Calculated properties

Crystal & Symmetry & Case & Functional & Remark & Result \\
\hline
free-standing monolayer 1H-MoS$_2$ with one Re_Mo substitutional defect and one adsorbed Zn atom & - & where it lands, in a periodic sheet of 81 atoms & r2SCAN+rVV10 & the spin state depends on the k-mesh & HOMO energy relative to the vacuum level on the atom's side -4.59 eV; LUMO energy relative to the vacuum level on the atom's side -4.41 eV \\
intermediate in the aqueous cleavage of the Si-Si bond of Si(SiH3)2F-SiH3 (a cluster model of silicon) by HF2⁻ & - & 3 further explicit waters, etchant at 1 mol/L, associative path; at this point: adduct & ωB97M-V/SMD//B3LYP-D4 & - & WBI(Si–Si_leaving) 0.96; IAO charge on the central Si atom 0.59 e; leaving-silicon IAO charge 0.38 e \\
reaction Rh(EtCp)* → Rh* + (EtCp)* on Rh(111) & - & - & harmonic transition-state theory on optB88-vdW//rev-vdW-DF2 & the same calculation in rev-vdW-DF2 missed its lab check on barriers; DFT didn't follow the whole path & log10 k$_{fwd}$ (s⁻¹) at 200 °C 2.7; log10 k$_{fwd}$ (s⁻¹) at 300 °C 4.4; log10 k$_{fwd}$ (s⁻¹) at 400 °C 5.6; log10 of the backward rate constant in site⁻¹ s⁻¹ at 300 °C and unit coverages 6.9 \\
w-AlN:Gd with Gd at 33.3% of cation sites & - & (0001) film at 0% biaxial strain, one quasi-random Al32Gd16N48 cell, lowest unconstrained path found for polarization reversal in 48 formula units & r2SCAN+rVV10 & not checked against measurements & energy barrier for polarization reversal 25.6 meV per formula unit \\
gas-phase reaction ZrEt4 → ZrEt3 + Et & - & - & r2SCAN-D4//PBE0-D3(BJ) & not checked against measurements & ΔH$_{diss}$(298 K) of the bond 263.4 kJ/mol \\
amorphous Al2O3 between Mo(110) electrodes with 6.2 more O per nm² & - & Al atom (bonded to 4 O at 1.77 to 1.82 Å; 2.1 Å from the defect's centre; 2.5 Å into the amorphous Al2O3 from the electrode's outer plane) at an O vacancy (3.9 Å into the amorphous Al2O3 from the electrode's outer plane) in a stack & PBEsol ΔSCF on r2SCAN geometries & atoms' shifts narrowly missed their lab check; one small model of the interface; the stack has a lower, rebuilt form; includes a wider rearrangement of the stack; the oxide's binding energies are probably too high & Al 2p CEBE (zero at E$_F$, scale calibrated to one measured line) 74.82 eV \\
otherwise H-covered Si(001)-2×1 & - & band of the rock of SnH3 bonded to Ge (2 modes per cell) at the reacting site after the step SnH4(g) → SnH3* + H* (at the two atoms of one dimer (bare Ge and bare Ge)), 2.4 nm² cell & r2SCAN+rVV10 & the product may have lower forms & intensity-weighted mean harmonic frequency 378 cm-1; vibrational wavenumber in the harmonic approximation with hydrogen exchanged for deuterium 278 cm-1 \\
(Al,Nb)-codoped HfO$_2$ in the non-polar Pbcn phase, with Al on 6.25% and Nb on 6.25% of cation sites & - & stress-free, one quasi-random Hf28Al2Nb2O64 cell & LDA & not checked against measurements & shortest pseudocubic lattice parameter 4.851 angstrom; b$_{pc}$ (a$_{pc}$ ≤ b$_{pc}$ ≤ c$_{pc}$) 5.103 angstrom; largest pseudocubic lattice parameter 5.596 angstrom \\
O-vacancy defect in an a-In-Ga-O film composition of In:Ga = 2:1 (atomic) & - & 180-atom sample no. 7, Fermi level at the conduction band minimum, against ½O2 & DD-PBE0 & a learned potential made the glass; not checked against measurements; corrected for the glass's own relaxation & E$_f$ + E$_m$ (lowest formation energy, long-range migration barrier), q = +2 3.44 eV \\
gas-phase reaction In(allyl)3 → In(allyl)2 + allyl & - & - & ωB97M(2)//PBE0-D3(BJ) & not checked against measurements & ΔH$_{diss}$(298 K) of the bond 193.0 kJ/mol \\
(0001) surface of β-Si$_3$N$_4$ bearing 6.0 NH$_2$ and 6.0 NH per square nanometer & - & band of the antisymmetric Si-N stretch of N bonded to two C and Si (one mode per cell) at the reacting site after the step N-H* + SiMe2(NMe2)2 → N-SiMe(NMe2)2* + CH4, 1.5 nm² cell & rev-vdW-DF2 & the product may have lower forms & average interatomic distance in the bonds that stretch 1.750 angstrom \\
gaseous GaH2(OEt) & - & name: ethoxodihydridogallium & ωB97X-D3(BJ) & - & ZPVE 2.294 eV \\
pristine Cu(111) & - & reaction RuO4 → RuO3* + O* at a full inhibitor layer of acetylacetone (enol) (bound by Hacac → C5H7O2* + ½ H2; 2.7 per nm²), less one molecule per cell,, 1.48 nm² cell, gas at 10 Pa & transition-state theory on r2SCAN+rVV10 & not checked against measurements; with estimated vibrations & activation energy for reaction out of the adsorbed state from the Arrhenius equation at 250 °C 0.69 eV; log10 of the prefactor of the reaction from the adsorbed state in s⁻¹ at 250 °C 13.2; log10 of the forward rate constant from the adsorbed state (s⁻¹) at 250 °C 6.5; log10 of the backward rate constant (s⁻¹) at 250 °C 11.4; lg(r$_f$ / s⁻¹) per site, reverse reaction excluded, T = 250 °C 4.3 \\
EtI adsorbed on hydroxylated monoclinic ZrO2(-111), with 4.5 bridging OH per nm² & - & coverage 0.75 per nm², intact & r2SCAN+rVV10 & - & substrate deformation energy E$_{def}$,sub 0.06 eV; adsorbate distortion energy 0.00 eV; interaction energy (E$_{int}$) of the distorted fragments, adsorbate and surface -0.81 eV; nonlocal dispersion contribution to the adsorption energy -0.35 eV \\
fragmentation of an isolated SnH$_3$(CF$_3$) molecule into SnH$_3$⁻ and CF$_3$ upon electron attachment & - & - & ωB97M-V//ωB97X-D3(BJ) & not checked against measurements & thermodynamic energy threshold E$_{thr}$ at 0 K 1.04 eV \\
initially bare monoclinic HfO2(-111), then modified (O replaced by 2 Cl: 0.8 per nm²) & - & recoil ejection of Cl from the surface, kick along the outward normal to the Cl atom, which has 2 Cl-Hf bonds to the surface and lies 0.20 Å below the highest atom, 1.31 nm² cell at 0 K & HSE06 on r2SCAN geometries & not checked against measurements & energy to remove a neutral Cl atom to infinity without relaxation 5.59 eV \\
SiHI$_3$* on Si-terminated Mo$_5$Si$_3$(110) & - & - & RPBE//rev-vdW-DF2 & the same calculation in rev-vdW-DF2 missed its lab check & binding energy to the surface (negative if bound) 0.32 eV; E$_f$ [HI(g)/SiH$_4$(g)/H$_2$(g) reference] -1.49 eV \\
the gas-phase ion-pair formation e⁻ + Cu(acac)(NCMe) → Cu(NCMe)⁺ + acac⁻ + e⁻ & - & NCMe: acetonitrile, acac: acetylacetonato & B2GP-PLYP-D3(BJ)//ωB97X-D3(BJ) & not checked against measurements & thermodynamic energy threshold E$_{thr}$ at 0 K 7.05 eV \\
the gas-phase abstraction Ni(dmap)2 + OH → Ni(CH3N(CH3)CHCH(CH3)O)(dmap) + H2O & - & dmap: 1-dimethylamino-2-propoxide & ωB97X-D3(BJ) & - & first reactant's reacting C–H bond length 1.10 angstrom; Mayer bond order (MBO) of the reactive C–H bond in the first reactant 0.90; net charge on the Ni atom in reactant 1 by Hirshfeld partitioning 0.17 e; Hirshfeld charge q(C) at the first reactant's reaction site -0.03 e \\
Al$_2$O$_3$ on InGaZn$_4$O$_7$ (both amorphous) & - & O atom (bonded to 3 Al at 1.79 to 1.87 Å; 2.1 Å from the defect's centre; 2.0 Å into the amorphous Al2O3 from the interface) at an O vacancy with added 2 H (charge +2; 1.2 Å into the amorphous Al2O3 from the interface) in a stack & r2SCAN ΔSCF on HSE06 geometries & atoms' shifts narrowly missed their lab check; one small model of the interface; includes a wider rearrangement of the stack & XPS binding-energy shift of O 1s from the same atom's defect-free value 1.47 eV \\
isolated neutral Tc–Pt atom pair & - & lowest electronic state found, relative to the separate atoms & scalar-relativistic MP2 & not checked against measurements; lacks spin-orbit coupling, which matters here; far from CCSD(T), as second order isn't enough & two-body interaction energy at 1.6 Å separation 9.185 eV \\
pristine RuAl(110) & - & Cl atom (bonded to Al) of intact adsorbed AlCl3, coverage 1.00 per nm² & r2SCAN on r2SCAN+rVV10 geometries & at best metastable, as a reacted form is lower & ground-state partial charge on Cl from Bader analysis -0.79 e; QTAIM charge of Cl in the presence of the core hole, including the hole's charge -0.07 e; Bader electron gain ΔN of the adsorbate in response to core ionization (overestimates the transferred charge) 0.62 \\
a shorted capacitor of wurtzite Zn0.67Mg0.33O (0001) between Al(111) electrodes & - & 8 cation planes thick, ordered alloy with zigzag chains of the rarer cation, fcc Al strained to fit the film, single domain & PBEsol on r2SCAN+rVV10 geometries & the same calculation in HSE06 missed its lab check; an electrode reconstructed; an interface reacted; carriers spilled into the film in r2SCAN+rVV10, so barriers and fields reflect a pinned band edge, not the interface & n-type SBH (polarization away from the interface) -0.46 eV; conduction-band offset from the electrode Fermi level (P toward the interface) -0.51 eV; hole barrier height for polarization directed away from the interface 2.08 eV; depth of the valence-band maximum below the electrode Fermi level (P toward the interface) 2.13 eV \\
tetragonal Au$_2$YSi$_2$ & I4/mmm & r2SCAN structure & LAK + Boltzmann transport with a constant mean free path & the same calculation in r2SCAN missed its lab check & ordinary Hall effect (OHE) coefficient in a weak a-axis magnetic field at 295 K (negative for electrons) 4.33 ×10⁻¹⁰ m³/C; weak-field ordinary Hall constant at 295 K for a c-axis field (positive if hole-like) 2.53 ×10⁻¹⁰ m³/C; orientation-averaged normal Hall coefficient at 295 K (low field, negative for n-type conduction) 3.73 ×10⁻¹⁰ m³/C \\
wurtzite AlN co-doped with Li (16.7% of cation sites) and P (16.7% of cation sites) & - & stress-free, one quasi-random Al32Li8P8N48 cell & LDA & the same calculation in r2SCAN+rVV10 missed its lab check; the gap is narrow, which makes responses unsure & thickness-mode electromechanical coupling coefficient kt² 13.6 % \\
amorphous Al$_2$O$_3$ with 7.2 OH/nm² & - & MoCl5 adsorbed on a full inhibitor layer of HCOOH (bound by HCOOH + OH* → CHO2* + H2O; 4.5 per nm²), less one molecule per cell,, 1.11 nm² cell, gas at 10 Pa & transition-state theory on rev-vdW-DF2//r2SCAN+rVV10 & not checked against measurements; one patch of a glass that a learned potential made; the slab has a lower form; with estimated vibrations & log10 θ$_{mol}$,eq (fractional, non-reactive) at 400 °C -3.7 \\
aqueous Ge–H oxidation of Ge, modeled by the cluster GeH(GeH$_3$)$_2$-H, with HO$_2$⁻ as the oxidizing agent & - & 2 further explicit waters, etchant at 1 mol/L, one-step oxidation & ωB97M-V/C-PCM//B3LYP-D4 & this method missed its lab check; B3LYP-D4 and ωB97M-V disagree, so the saddle may be misplaced; probably too high, as this functional overestimates saddles with a long O-O bond; ωB97M-V's barriers for Ge and SiGe are far above those from measured etch rates & Gibbs free energy of activation ΔG‡ at 25 °C for the greatest climb from the reactants or any previously reached minimum 146.5 kJ/mol; log10 of the per-bond transition state theory rate in s⁻¹ at 25 °C in 1 M etchant -12.9 \\
indium-doped Al$_{0.67}$Sc$_{0.33}$N, hexagonal BN-like polymorph with planarity enforced, 8.33% cation-site doping & - & stress-free, one quasi-random Al28Sc16In4N48 cell & HSE06 on r2SCAN+rVV10 geometries & this method missed its lab check & calculated bandgap (counting any defect levels) 2.94 eV \\
initially bare Ru(0001), then modified (added Cl: 11.9 per nm²) & - & recoil ejection of Cl from the surface, kick along the outward normal to the Cl atom, which has 1 Cl-Ru bond to the surface and is outermost, 0.76 nm² cell at 0 K, one trajectory after a recoil of 2.976 eV & r2SCAN molecular dynamics & - & rise in potential energy 14.65 fs into the simulation 0.62 eV; rise in potential energy 28.03 fs into the simulation 1.22 eV; rise in potential energy 47.21 fs into the simulation 1.79 eV; rise in potential energy 71.15 fs into the simulation 2.16 eV; rise in potential energy 97.94 fs into the simulation 2.35 eV \\
gas-phase dissociative ionization e⁻ + SiMe2F → SiMe2⁺ + F + 2 e⁻ & - & - & ωB97M-V//ωB97X-D3(BJ) & not checked against measurements & thermodynamic energy threshold E$_{thr}$ at 0 K 13.12 eV \\
180° domain wall on the (10$\bar{1}$0) plane in wurtzite LiI & - & the zigzag inversion boundary IDB* & r2SCAN+rVV10 & not checked against measurements; small changes of the gap are unreliable & calculated bandgap (of a single domain, on the supercell's k-mesh) 5.04 eV; calculated bandgap (with the walls, on the supercell's k-mesh) 5.01 eV; VBM energy measured from the VBM of a single domain 0.03 eV; conduction-band edge shift relative to a single domain 0.00 eV \\
amorphous In-Ga-Zn oxide (In:Ga:Zn = 1:2:1) & - & In atom (bonded to 6 O; 3.54 Å from the defect) at interstitial H (charge +1; as a hydroxyl; nearest metals Ga at 2.5 Å, Ga at 2.5 Å, In at 2.6 Å, Ga at 2.9 Å and Ga at 3.3 Å) & r2SCAN & such values missed their lab check, which had only other elements; a learned potential made the glass & quadrupole coupling constant C_Q of ¹¹⁵In 187 MHz; quadrupolar asymmetry 0.63 \\